Computed values

A15 V3Pd (space group Pm-3n), As substituting for Pd, 25% As by HSE12 → DOS within ~0.4 eV of EF 0.498 states/eV per atom
Ru-Co-Ni compound Ru2Co3Ni5 (space group P3m1, No. 156) by PBEsol → DOS within ~0.4 eV of EF 1.270 states/eV per atom, spin polarization around the Fermi energy -37.87 %, maximum site-projected spin moment 1.774 μ_B
Co4NiSi10 (cobalt nickel silicide) (space group I4/mmm, No. 139), Mn on the Co site (site 1 of 2), with 12.5% manganese by LDA → DOS within ~0.4 eV of EF 0.403 states/eV per atom, spin polarization around the Fermi energy -1.64 %
Y8CN3 (space group R-3m) by MVS → DOS within ~0.4 eV of EF 0.563 states/eV per atom
Fe-Pt-Ni compound FePtNi2 (space group P4/mmm, No. 123), neutral Fe antisite on the Ni site, 32 atoms per supercell by BEEF-vdW → DOS within ~0.4 eV of EF 0.887 states/eV per atom, spin polarization around the Fermi energy -58.26 %, total spin moment ms of the cell 40.19 μ_B, maximum site-projected spin moment 3.017 μ_B
Mg4Zr2AgAu3Ga4 (space group Pm, No. 6) by PBEsol → DOS within ~0.4 eV of EF 0.414 states/eV per atom, ΔE_mix vs. R-3m Mg2ZrAu2Ga2 and R-3m Mg2ZrAg2Ga2 0.860 meV atom⁻¹
Ti-Fe-Pd compound TiFePd4 (space group Cmmm, No. 65), neutral missing Ti atom, 36 atoms per supercell by HSE06 → DOS within ~0.4 eV of EF 0.390 states/eV per atom, spin polarization around the Fermi energy -24.39 %, total spin moment ms of the cell 20.26 μ_B, maximum site-projected spin moment 3.508 μ_B
Y4AlS3 (yttrium aluminum sulfide) (space group Cmmm, No. 65) by MS0 → DOS within ~0.4 eV of EF 0.333 states/eV per atom
ScHfAs (scandium hafnium arsenide) (space group P4/nmm, No. 129) by EV93 → DOS within ~0.4 eV of EF 0.750 states/eV per atom
Si4C3Ge (space group Pmn21, No. 31) by r²SCAN+D3(BJ) → DOS within ~0.4 eV of EF 0.115 states/eV per atom
Mn-Fe-Pt-Ni compound MnFe4Pt3Ni2 (space group C2/m, No. 12) by PBEsol → DOS within ~0.4 eV of EF 1.000 states/eV per atom, spin polarization around the Fermi energy -6.34 %, maximum site-projected spin moment 3.005 μ_B
Hf2VN3 (hafnium vanadium nitride) (space group P-3m1, No. 164), W on the vanadium site, substituted fraction x = 1/4 by HSE06 (remark: doubtful) → DOS within ~0.4 eV of EF 0.316 states/eV per atom